{"compound": "zinc-blende CdSe", "system": "(1 1 0) surface plane, 6.5 Å thick film", "method": "PBE+D4", "VBM depth below vacuum [eV]": 5.64, "experiment": "CdSe (phase not stated): ionisation energy = 6.62 eV (single crystal, (110) face, 1x1 surface)"}
{"compound": "monoclinic Al2PAs", "space_group": "Cm", "system": "(0 1 0) surface plane, 7.9 Å thick film", "method": "GGA-PBE", "VBM depth below vacuum [eV]": 5.56}
{"compound": "monoclinic Bi3SbTe6", "space_group": "Cm", "system": "freestanding sheet, 2-layer slab", "method": "HSE06+D3(BJ)", "VBM depth below vacuum [eV]": 5.12}
{"compound": "orthorhombic Ag2GeS3", "space_group": "Cmc21", "system": "(1 0 0) surface plane, 17.5 Å thick film", "method": "r²SCAN", "VBM depth below vacuum [eV]": 5.76}